| Crystal | Case | Method | Remark | Result |
|---|---|---|---|---|
| α-cristobalite SiO2(101) surface with 4.9 single silanol groups per nm² | band of the symmetric Si-C stretch of CH3 bonded to Si (mixed with the Si-O stretch of O bonded to C and Si; motion of the slab's own bonds; one mode per cell) at the reacting site after the step O-H* + SiMe3(OMe) → O-SiMe2(OMe)* + CH4, A_cell = 1.6 nm² | rev-vdW-DF2 | such values missed their lab check in r2SCAN+rVV10; the product may have lower forms; less sure, as it couples to atoms that were held | ω_harm 575 cm^-1 |
| gaseous MgCp(tBu) | name: (tert-butyl)(cyclopentadienyl)magnesium | ωB97M-V//ωB97X-D3(BJ) | - | C 2p component of the MO emptied upon vertical ionization 62 %; H 1s component of the MO emptied upon vertical ionization 19 %; Mg 3s component of the MO emptied upon vertical ionization 12 %; RMS radius of the orbital vacated by vertical ionization 1.7 Å |
| transition state of the gas-phase protolysis TaHCp2Cl2 + HCl → TaCp2Cl3 + H2 | on the singlet surface | ωB97X-D3(BJ) | - | magnitude of the imaginary vibrational frequency 337 cm^-1; bond length d_Ta–H of the additional bond between the two reacting species 2.13 Å; Mayer bond index of the additional Ta–H bond joining the two reactants 0.18; q_Hirshfeld (first reactant fragment) 0.29 e |
| individual manganese atom adsorbed on the (111) surface of nickel under an equibiaxial compressive strain of 1.5% | - | RPBE | not checked against measurements | activation energy for adatom hopping along the easiest direction 0.051 eV |